## zinc-blende BP [F-43m]
DFT-r2SCAN results
band gap's slope at 300 K (by thermal expansion): 0.01 meV/K
band gap's zero point shift (by thermal expansion): 12 meV
band gap's shift at 300 K (by thermal expansion): 14 meV

## Ba2ZnGeO [P21/m]
r²SCAN+rVV10 results
mean phonon frequency (Ba): 84 cm-1
mean phonon frequency (Zn): 153 cm-1
mean phonon frequency (Ge): 132 cm-1
mean phonon frequency (O): 246 cm-1

## K2SO4 [No. 62], p-type carriers
r²SCAN + spin-orbit coupling results
remark: The holes are so heavy that they may hop rather than move in bands, which the calculation assumes
Seebeck coefficient at 900 K (doping 1e+18 per cm³): 883 μV/K
Seebeck coefficient at 900 K (doping 1e+19 per cm³): 685 μV/K
Seebeck coefficient at 900 K (doping 1e+20 per cm³): 486 μV/K
Seebeck coefficient at 900 K (doping 1e+21 per cm³): 289 μV/K

## RuCaO4 [No. 60], T = 600 K
DFT-r2SCAN results
cubic forces at classical thermal displacements percent of harmonic: 22
four phonon percent of heat carrying phonons scattering: 24
tunnelling percent of conductivity: 41

## Hf2CsBr9 [No. 13]
r²SCAN and r²SCAN+rVV10 results
static permittivity: 6.1

## SrV2P4O14 [No. 2], T = 600 K
r²SCAN+U results
lattice thermal conductivity within one 100 nm grain (a): 1.8 W/(m K)
lattice thermal conductivity within one 100 nm grain (b): 1.8 W/(m K)
lattice thermal conductivity within one 100 nm grain (c): 1.4 W/(m K)

## BiSc3B4O12 [No. 155], p-type carriers
HSE06 + spin-orbit coupling results
highest power factor over relaxation time (300 K): 9.0 ×10¹⁰ W/(m K² s)
highest power factor over relaxation time (600 K): 16 ×10¹⁰ W/(m K² s)
highest power factor over relaxation time (900 K): 18 ×10¹⁰ W/(m K² s)

## MgBaTe2O7 [No. 40]
DFT-r2SCAN results
strongest Raman line: 803 cm-1
strongest Raman line percent of area: 15
strongest Raman line efficiency: 140 ×10⁻⁹ per cm per sr
total Raman efficiency: 940 ×10⁻⁹ per cm per sr
mean electronic permittivity: 3.76

## CuC2S2O6F6 [No. 2]
r²SCAN+rVV10 results
net moment: 0.00 μB/atom

## Na3B3O7H2 [No. 62], T = 300 K
DFT-r2SCAN results
frequency below which heat is carried in 100 nm grains (50%): 67 cm-1
frequency below which heat is carried in 100 nm grains (90%): 161 cm-1

## HfBi3K3Se8 [No. 166]
r²SCAN+rVV10 results
vibrational free energy (50 K): 20 meV/atom
vibrational free energy (100 K): 13 meV/atom
vibrational free energy (200 K): -14 meV/atom
vibrational free energy (298 K): -54 meV/atom
vibrational free energy (600 K): -218 meV/atom
vibrational free energy (1000 K): -496 meV/atom

## Engel's salt (KMgH9C2O10), p-type carriers
HSE06 + spin-orbit coupling results
remark: The holes are so heavy that they may hop rather than move in bands, which the calculation assumes
Seebeck coefficient at 300 K (doping 1e+18 per cm³): 797 μV/K
Seebeck coefficient at 300 K (doping 1e+19 per cm³): 599 μV/K
Seebeck coefficient at 300 K (doping 1e+20 per cm³): 400 μV/K
Seebeck coefficient at 300 K (doping 1e+21 per cm³): 197 μV/K

## AgSn2As3 [Cc], at 600 K
r²SCAN+rVV10 results
remark: metallic, and in good metals electrons carry most of the heat; the lattice part leaves out scattering by electrons, so may be too high
lattice thermal conductivity within one 100 nm grain (a): 0.99 W/(m K)
lattice thermal conductivity within one 100 nm grain (b): 0.93 W/(m K)
lattice thermal conductivity within one 100 nm grain (c): 1.1 W/(m K)

## KH [No. 225], conduction electrons
r²SCAN + spin-orbit coupling results
Seebeck coefficient at 600 K (doping 1e+18 per cm³): -630 μV/K
Seebeck coefficient at 600 K (doping 1e+19 per cm³): -432 μV/K
Seebeck coefficient at 600 K (doping 1e+20 per cm³): -239 μV/K
Seebeck coefficient at 600 K (doping 1e+21 per cm³): -84 μV/K

## Ba2LaPaO6 [P21/c]
DFT-r2SCAN results
remark: without LO-TO splitting
top optical phonon: 698 cm-1

## Ag3CsS2 [No. 12], conduction electrons
HSE06 + spin-orbit coupling results
Seebeck coefficient at 900 K (doping 1e+18 per cm³): -483 μV/K
Seebeck coefficient at 900 K (doping 1e+19 per cm³): -289 μV/K
Seebeck coefficient at 900 K (doping 1e+20 per cm³): -122 μV/K

## GeF2 [No. 19]
DFT-r2SCAN results
refractive indices for light polarised (along a): 1.702
refractive indices for light polarised (along b): 1.778
refractive indices for light polarised (along c): 1.747

## Mg3B7O13F [R3c], at 300 K
DFT-r2SCAN results
cubic forces at classical thermal displacements percent of harmonic: 10
four phonon percent of heat carrying phonons scattering: 3
tunnelling percent of conductivity: 5

## Mg3N2 [No. 167]
DFT-r2SCAN results
rms displacement along one axis at 298 K (Mg): 0.072 Å
rms displacement along one axis at 298 K (N): 0.069 Å

## Mg3ZnO4 [P-43m]
DFT-r2SCAN results
mean longitudinal polar phonon: 82 meV

## RbHoO2 [R-3m], at 600 K
DFT-r2SCAN results
median free path (heat carriers): 8.6 nm
median speed (heat carriers): 2.5 km/s
median lifetime (heat carriers): 3.6 ps

## Rb2RhF6 [P-3m1]
DFT-HSE06 results
electronic permittivity: 2.37
refractive index: 1.54
birefringence: 0.030
reflectance below the gap: 0.045
electronic polarisability: 10.8 Å³ per formula unit

## Y7GdO12 [No. 24], T = 600 K
DFT-r2SCAN results
frequency below which heat is carried (50%): 53 cm-1
frequency below which heat is carried (90%): 118 cm-1

## IrBa2O5 [No. 62]
DFT-r2SCAN results
mean phonon frequency (Ba): 99 cm-1
mean phonon frequency (Ir): 194 cm-1
mean phonon frequency (O): 392 cm-1